{"formula": "Ga2Co3Zr", "sg": "P-3m1", "xc": "r2SCAN with spin–orbit coupling", "Zr orbital magnetic moment (spin quantization axis along [0.50 1 −0.56]) [μB]": -0.001, "Zr orbital moment for magnetization along the a axis [μB]": -0.002}
{"formula": "GaCoV", "sg": "P63/mmc", "xc": "r2SCAN with spin–orbit coupling", "orbital magnetic moment of cobalt with spins along c [μB]": 0.028, "Co orbital moment for magnetization along the a axis [μB]": 0.037}
{"formula": "Fe3VHf2", "sg": "R-3m", "xc": "r2SCAN with spin–orbit coupling", "orbital magnetic moment of vanadium with spins along c [μB]": -0.075, "orbital magnetic moment of iron with spins along c [μB]": 0.045, "Hf orbital moment for magnetization along the a axis [μB]": -0.024}
{"formula": "FeAcN3", "sg": "C2/m", "xc": "r2SCAN with spin–orbit coupling", "Fe orbital magnetic moment (spin quantization axis along [−0.73 0.15 1]) [μB]": 0.036, "Fe orbital magnetic moment (spin quantization axis along [0.64 −0.07 1]) [μB]": 0.045}